First-principles data

When yttrium bismuth oxide (Y3BiO6) (R-3, No. 148) is calculated with r2SCAN shifted to the HSE06 gap+SOC, the refractive index at 589 nm (across c) is 2.17 and the refractive index at 589 nm (along c) is 2.16.